r2SCAN on r2SCAN+rVV10 geometries run on Ru(0001) with a quarter monolayer of atomic oxygen adsorbed at hcp hollows in a (2×2) arrangement, reacted GeCl4 (split into Cl2Ge (on O and Ru) and 2 × Cl (on Ru)), coverage 0.99 per nm² (remark: other products may be lower) finished: work function (WF) of the surface with the adsorbed species = 5.56 eV